DFT results

| compound | symmetry | system | functional | remark | result |
|---|---|---|---|---|---|
| Au4Cu3 | I4/mmm | - | HSE06 hybrid DFT | - | calculated VBM–CBM gap 0.00 eV |
| CaLiYIn | F-43m | - | r2SCAN meta-GGA | - | calculated VBM–CBM gap 0.00 eV |
| LuAuO2 | P63/mmc | - | r2SCAN meta-GGA | - | total (electronic + ionic) dielectric constant 11.3 |
| wurtzite-derived Mg2PN3 | - | +0.5% [001] uniaxial strain | r2SCAN+D3(BJ) | without LO-TO splitting | highest optical phonon frequency at Γ 1014 cm^-1 |
| TaWMoC3 | R3 | - | PET-OMAD-S (machine-learned potential) | - | formation energy -0.29 eV/atom |
| Mg4CdSSe4 | Imm2 | - | DFT (PBEsol) | without LO-TO splitting | highest optical phonon frequency at Γ 348 cm^-1 |
| TaNi2Si3 | P-4m2 | - | vdW-DF3-opt2 | - | V/N 14.4 Å^3/atom |
| V2PdCuS4 | P-3m1 | - | HSE06 hybrid DFT | doubtful: it includes the strain energy of another functional's geometry | formation energy -0.84 eV/atom |
| BaAu2GeSe4 | I222 | - | r2SCAN meta-GGA | - | V/N 28.4 Å^3/atom |
| Cd2Ga2O5 | R3m | - | DFT-LDA | - | formation energy -1.67 eV/atom |
| RbBa2TaO5 | Immm | -1.6% biaxial strain in the (010) plane | GW (G0W0@HSE06) | - | calculated smallest direct gap 5.285 eV |
| CaCu2Zn2 | I4/mmm | - | HSE12s | without LO-TO splitting | highest optical phonon frequency at Γ 193 cm^-1 |
| LuMoO4Br | P-1 | +1.6% uniaxial strain along [001] | r2SCAN meta-GGA | without LO-TO splitting | highest optical phonon frequency at Γ 957 cm^-1 |
| Sn7Se5Te2 | R-3m | - | r2SCAN meta-GGA | - | V/N 28.6 Å^3/atom |
| GaSn3C3N | Pm | - | AM05 | doubtful | average high-frequency dielectric constant 9.973; static refractive index n(0) averaged over directions 3.158 |
| TiIrZnAl | F-43m | - | rVV10 | doubtful: the gap is so narrow that the bands may be inverted | directionally averaged hole effective mass (harmonic mean) 0.637 m₀ |